Simulation summary

vdW-DF-cx gives AgYTe$_2$ [R3m] a calculated band gap of 0.47 eV.
LDA gives Cd$_3$GeI$_8$ [R-3m] a calculated band gap of 1.52 eV.
WC gives K$_2$NaLiZn$_2$Se$_4$ [C222] (constrained to the K$_2$NaLiZn$_2$Te$_4$ lattice) a calculated band gap of 1.25 eV.
HSE06 predicts that Ti$_4$CN$_3$ [Pmmm] has a calculated band gap of 0.00 eV.